Computed values

Q: What does DFT-PBEsol give for MgY2Ga2 [P4/mbm]?
A: The density of electronic states g(E) within roughly 0.2 eV on either side of the Fermi level is 0.709 states/eV per atom.

Task: estimate the DFT (r2SCAN) result for MnCoZn2 [I4/mmm].
Answer: theoretical band gap Eg 0.0 eV

Q: What does r2SCAN+D3(BJ) give for a two-dimensional crystal of LiScI4 [C2/m] (2-layer) (remark: doubtful)?
A: The mh* (harmonic average over directions) is 0.706 m_e.

Q: What does DFT-PBEsol give for zinc replacing germanium (ZnGe) (site 3 of 3) in triclinic CaGe2O5 (substituted fraction x = 1/8)?
A: The theoretical widest band gap in the vicinity of the Fermi level is 2.188 eV and the theoretical energy separation between the highest filled and lowest empty states is 0.125 eV.

Task: estimate the WC result for Ba substituting for La in LaY2AlC [P2/m] (1 in 6).
Answer: density of electronic states g(E) within roughly 0.4 eV on either side of the Fermi level 0.667 states/eV per atom

Q: What does hybrid DFT (HSE06) give for a neutral Zr vacancy (next to 3 Se and 3 Te) in ZrPtSe2Te2 [P3m1] (36-atom cell, from the pure elements) (remark: doubtful: it includes the strain energy of another functional's geometry)?
A: The defect formation energy is 5.6 eV.

Q: What does SevenNet-0 (machine-learned potential) give for BaSr2CaO4 [P4/mmm]?
A: The formation enthalpy is -2.7 eV/atom.

Q: What does hybrid DFT (HSE06) give for the Al2SiSe (110) surface [I-42d] (film thickness 10.1 Å)?
A: The theoretical lowest direct bandgap is 1.183 eV.

Task: estimate the DFT (r2SCAN) result for Sc4AgZn2Al [R-3m].
Answer: formation enthalpy -0.4 eV/atom

Task: estimate the DFT-PBEsol result for lead replacing silver (PbAg) (site 1 of 5) in Au3Ag12Cu [P4/mmm] (substituted fraction x = 1/24).
Answer: substitutional energy 0.4 eV

Q: What does DFT (LDA) give for In substituting for Ge in Ge2SiN4 [I41/amd] (1 in 8) (remark: doubtful: it includes the strain energy of another functional's geometry)?
A: The substitutional energy is 3.0 eV.

Q: What does DFT-PBEsol give for the RhAsTe (001) surface [P213] (film thickness 6.2 Å)?
A: The ionisation energy is 4.9 eV.